First-principles data

Q: What does LAK on r2SCAN geometries give for an O atom (bonded to 2 In, 1 Ga and 1 Zn; 3.82 Å from the defect) at interstitial H (charge +1; as a hydroxyl; nearest metals Zn at 2.4 Å, In at 2.5 Å, Zn at 2.7 Å, In at 2.7 Å and Ga at 3.0 Å) in amorphous indium gallium zinc oxide with an atomic ratio of In:Ga:Zn = 2:1:3 (remark: such values missed their lab check; a learned potential made the glass; includes a lasting rearrangement of the glass)?
A: The ¹⁷O quadrupolar coupling constant C_Q is 3.41 MHz.

Task: estimate the r2SCAN result for an O atom (bonded to 3 Zn; 3.25 Å from the defect) at an O vacancy holding one H (charge -1; as H on metal; the missing O was bonded to 1 Ga and 2 Zn; nearest metals Ga at 1.7 Å, Zn at 2.0 Å, Zn at 2.3 Å, Zn at 2.8 Å and Ga at 3.6 Å) in amorphous oxide of Ga and Zn in the atomic ratio 1:1 (remark: such values missed their lab check; a learned potential made the glass; it may ionize in a larger cell; metals trap two of the electrons).
Answer: ¹⁷O quadrupolar coupling constant C_Q 5.16 MHz and quadrupolar asymmetry 0.50

Task: estimate the LAK on r2SCAN geometries result for an O atom (bonded to 2 Ga and 1 Zn at 1.85 to 1.97 Å) in amorphous oxide of Ga and Zn in the atomic ratio 5:1 (defect-free quenched configuration #5) (remark: such values missed their lab check; a learned potential made the glass).
Answer: ¹⁷O quadrupolar coupling constant C_Q 4.78 MHz

Q: What does HSE06 on r2SCAN geometries give for an O atom (bonded to 3 Ga; 2.83 Å from the defect) at an O vacancy (charge 0; the missing O was bonded to 2 Ga and 1 Zn; nearest metals Zn at 1.5 Å, Ga at 1.6 Å, Ga at 1.8 Å, Ga at 3.1 Å and Ga at 3.3 Å) in amorphous oxide of Ga and Zn in the atomic ratio 2:1 (remark: such values missed their lab check; a learned potential made the glass)?
A: The ¹⁷O quadrupolar coupling constant C_Q is 5.57 MHz.